DFT results

Formula & Symmetry & System & Theory & Remark & E_form [eV] \\
\hline
monoclinic SnMgO₂ & #6 & neutral oxygen-site vacancy (VO) (site 4 of 6), 24-atom supercell, referenced to the pure elements & vdW-DF & doubtful: it includes the strain energy of another functional's geometry & 6.25 \\
orthorhombic CsCaCl₃ (caesium calcium chloride) & #65 & neutral calcium-site vacancy (VCa), (110) biaxial strain ε = -1.5% (indexed on the ordered crystal's axes), 30 atoms per cell, elemental reference states & DFT (PBE) & - & 9.71 \\
hexagonal FePd (iron palladium) & #194 & neutral palladium-site vacancy (VPd), 36-site supercell, μ_Fe at the Fe-rich limit & DFT (PBEsol) & - & 2.04 \\
cubic Na₃OCl & #221 & neutral lithium interstitial defect (Liᵢ), 40-atom supercell, referenced to the pure elements & r2SCAN+D3(BJ)-ATM & - & 2.15 \\
monoclinic VNaO₂ & #12 & neutral oxygen-site vacancy (v_O), 36-atom supercell under +1.5% (001) biaxial strain ({0001} of the parent hexagonal lattice), pure-element chemical potentials & WC & not the ground state; doubtful: it includes the strain energy of another functional's geometry & 5.59 \\
cubic NiNbSi & #216 & neutral antisite niobium on the nickel sublattice (NbNi), 24-atom supercell, referenced to the pure elements & DFT (PBEsol) & - & 2.52 \\
tetragonal ordered Zr₀.₅Ti₀.₅O₂ & #119 & neutral oxygen-site vacancy (VO) (next to 2 Ti and 1 Zr), +1.6% biaxial (001) strain, 30-atom supercell, elemental reference states & MACE-MPA-0+D3(BJ) (machine-learned potential) & - & 4.90 \\
wurtzite MgO & P63mc & neutral Mg vacancy, 36-atom cell, Mg-rich & DFT (PBEsol) & doubtful: it includes the strain energy of another functional's geometry & 8.97 \\
WMo3Se8 & P-6m2 & neutral W-on-Mo antisite (site 1 of 2), 48-atom cell, from the pure elements & PET-OMat-S+D3(BJ) (machine-learned potential) & - & 0.39 \\
Al6PAs3Sb2 & Cm & neutral As vacancy (site 2 of 3), 36-atom cell, from the pure elements & DFT (PBE) & - & 3.96 \\
rhombohedral Zr₄CN₃ & #166 & neutral carbon-site vacancy (VC), 32-atom supercell, referenced to the pure elements & MACE-MPA-0 (machine-learned potential) & - & 1.97 \\
tetragonal ordered HgS₀.₅Se₀.₅ & #115 & neutral sulfur-site vacancy (VS), 32-atom supercell, referenced to the pure elements & PET-OMAD-S (machine-learned potential) & - & 1.17 \\
In3GaP2As2 & Pmm2 & neutral In-on-P antisite (next to 2 Ga and 2 In), 32-atom cell, from the pure elements & DFT (PBE) & doubtful: it includes the strain energy of another functional's geometry & 2.35 \\
MgCu2-type Mo₂Hf & - & neutral molybdenum-site vacancy (VMo), 24-site supercell, μ_Hf at the Hf-rich limit & DFT (PBEsol) & - & 3.14 \\
Heusler MnCo2Si & Fm-3m & neutral Si vacancy, 32-atom cell, from the pure elements & DFT (LDA) & - & 3.59 \\
orthorhombic Ti₂ZrBa₃O₉ & #38 & neutral barium-site vacancy (VBa) (site 1 of 2), 30-atom supercell, referenced to the pure elements & DFT (r2SCAN) & - & 9.75 \\
orthorhombic ordered Hf₀.₅Ti₀.₅O₂ & #26 & neutral oxygen-site vacancy (VO) (next to 2 Ti), 24-atom supercell, referenced to the pure elements & DFT (PBEsol) & - & 6.02 \\
In4GaAs5 & Cm & neutral In vacancy (site 1 of 4), 30-atom cell, from the pure elements & DFT (LDA) & doubtful: it includes the strain energy of another functional's geometry & 3.43 \\
orthorhombic Sb₂Se₃ (diantimony triselenide) & #62 & neutral selenium-site vacancy (VSe) (3-fold site), 40-site supercell, μ_Se at the Se-rich limit & PET-MAD-S 1.6+D3(BJ) (machine-learned potential) & - & 1.95 \\
rhombohedral ordered Zn₀.₇₅Cd₀.₂₅Cl₂ & #166 & neutral chlorine-site vacancy (VCl) (next to 1 Cd and 2 Zn), 24-atom supercell, referenced to the pure elements & DFT (r2SCAN) & doubtful: it includes the strain energy of another functional's geometry & 3.42 \\
rhombohedral ordered MnS₀.₅Se₀.₅ & #166 & neutral selenium-site vacancy (VSe), 28-atom supercell, referenced to the pure elements & LAK & doubtful: it includes the strain energy of another functional's geometry & 5.21 \\
orthorhombic Ga₄In₂P₃Sb₃ & #25 & neutral antisite indium on the gallium sublattice (InGa) (next to 4 P), 24-atom supercell, referenced to the pure elements & PBE+D4 & doubtful: it includes the strain energy of another functional's geometry & 0.22 \\
orthorhombic ordered W₀.₇₅Mo₀.₂₅S₂ & #25 & neutral tungsten-site vacancy (VW) (site 2 of 3), 24-atom supercell, referenced to the pure elements & PBE+D3(BJ) & - & 6.44 \\
monoclinic ordered In₀.₅GaAl₀.₅O₃ & #8 & neutral oxygen-site vacancy (VO) (next to 1 Ga and 2 In), 30-atom supercell, referenced to the pure elements & SevenNet-l3i5 (machine-learned potential) & - & 1.79 \\